Computed values

| crystal | space group | case | method | remark | result |
|---|---|---|---|---|---|
| tungsten digermanide | - | (101) slab, ~12 Å thick, outermost Ge replaced by Si | r²SCAN | - | D(E) averaged from about 0.2 eV below to about 0.2 eV above E_F 0.400 states/eV per atom |
| palmierite-type strontium orthovanadate | - | Sn at the vanadium position, with 25% tin | r²SCAN | - | a-axis lattice constant 5.644 angstrom; c-axis length 20.43 angstrom; mean dopant–neighbour distance over the 4 closest atoms 1.929 angstrom; change in cell volume per atom 2.825 % |
| NbTlBa2O6 | I4/m | Hg at the Tl position, substituted fraction x = 1/4 | rev-vdW-DF2 | doubtful | theoretical largest E_g near the Fermi energy 1.558 eV |
| Fe4TiMg | F-43m | neutral vacancy on the Ti sublattice, 24-site supercell | r²SCAN | doubtful | D(E) averaged from about 0.4 eV below to about 0.4 eV above E_F 0.697 states/eV per atom; spin polarisation in the vicinity of the Fermi level -47.81 %; total magnetization of the cell 34.2 Bohr magnetons; largest on-site spin moment 2.639 Bohr magnetons |
| Al3Ru4W | I4/mmm | - | MACE-MPA-0 (machine-learned potential) | - | wavenumber of the lowest-lying optical phonon at the Brillouin zone centre (negative if imaginary) 117.3 cm-1 |
| CaMg2ZnN | P4/mmm | - | DFT-LDA | - | formation energy per atom -0.48 eV/atom |
| AlLiSi2O6 | C222 | Hg at the Al position, substituted fraction x = 1/4 | MS1 | - | total magnetization of the cell 1 Bohr magnetons; largest on-site spin moment 0.213 Bohr magnetons |
| In3P2As | Pmn21 | (100) facet, 10.5 Å thin film | HSE | - | theoretical lowest direct band-gap energy E_dir 1.616 eV |
| TiZnBaSe4 | P4/nbm | - | MACE-MPA-0 (machine-learned potential) | - | formation energy per atom -1.27 eV/atom |
| Zn2Ni2Ge | P-3m1 | - | r²SCAN | - | average volume per atom 13.4 Å^3/atom |
| BaP2O4H4 | Ccce | neutral vacancy on the H sublattice, supercell size: 44 atoms, reference: pure elements | rVV10 | - | defect formation enthalpy ΔH_f 1.41 eV |
| RuMnTa2 | P4/mmm | - | optPBE-vdW | doubtful: it includes the strain energy of another functional's geometry | formation energy per atom -0.29 eV/atom |